Calculated properties

[HSE06] SiO₂ on the {0001} faces of 4H-SiC, C atom (bonded to 1 H at 1.08 Å and 3 Si at 1.86 to 1.88 Å; bonded to the added H; 3.9 Å into the 4H-SiC from the interface at the Si face (0001) of 4H-SiC) (the lower in binding energy of 2 such) at a Si vacancy with added 4 H (charge 0; 3.2 Å into the 4H-SiC from the interface at the Si face (0001) of 4H-SiC) in a stack (remark: one small model of the interface): intrinsic-atomic-orbital (IAO) charge of C (ground state) = -0.98 e